DFT results

bare Mo(110), surface Mo atom (bonded to 10 Mo, and to N of the adsorbate; 0.1 Å above the adsorbate-free surface's top heavy atom) beside intact adsorbed NMe3, coverage 0.89 per nm²
functional: RPBE ΔSCF on r2SCAN+rVV10 geometries
remark: its lab check passed, but had no case like this
Fermi-referenced Mo 3d5/2 XPS binding energy calibrated to a single measured peak: 227.79 eV
EB(Mo 3d5/2) − EB(substrate Mo 3d5/2): -0.10 eV

zinc-blende SiGe (F-43m), interstitial O, an ordered alloy, charge 0
functional: DFT-r2SCAN
remark: such values missed their lab check; one k-point can split like atoms by about 0.3 eV; the frozen core may make Si's shifts 10 to 20% too large
defect-induced change in the 2p binding energy of one silicon atom 4.9 Å from the center of the defect (initial-state model, relative to the perfect crystal): -0.14 eV

ligand dissociation Rh(CH3NC(CH3)NCH2)* → Rh* + CH3NC(CH3)NCH2* on the mixed Al/Rh-terminated (110) face of RhAl
functional: rev-vdW-DF2
remark: this method missed its lab check; an earlier saddle may be higher
activation barrier relative to the adsorbed reactant: 0.34 eV

ZrN (Fm-3m), substrate-free layer, 0.49 nm thick, parallel to the (110) plane, 3 atomic layers
functional: DFT-r2SCAN
remark: this method missed its lab check on elements' work functions; magnetic here, unlike the bulk, perhaps spuriously
work function: 3.48 eV